According to hybrid DFT (HSE06), BaAu2SiTe4 [I222, orthorhombic] has a calculated least direct gap of 0.53 eV, a calculated band gap with spin-orbit coupling of 0.52 eV and a calculated least direct gap with spin-orbit coupling of 0.52 eV.
According to r²SCAN+U, BiFePtO6 [P-31c, trigonal] has an elastic constant (C11) of 261 GPa, an elastic constant (C12) of 103 GPa, an elastic constant (C13) of 105 GPa, an elastic constant (C33) of 162 GPa, an elastic constant (C44) of 106 GPa and an elastic constant (C15) of 0.4 GPa.
According to DFT (r2SCAN), YPu5P6 [C2/m] has a formation energy of -1.58 eV per atom.
According to r²SCAN shifted to the HSE06 gap, potassium yttrium diphosphate [P2_1/c, monoclinic] has an onset of direct absorption at 1 per μm of 7.98 eV, a calculated onset above band gap of 1.08 eV, an onset of direct absorption at 10 per μm of 8.30 eV, a direct absorption at 589 nm of 0.00 per μm and an efficiency of an ideal solar cell 0.5 μm thick by direct absorption of 0.0 %.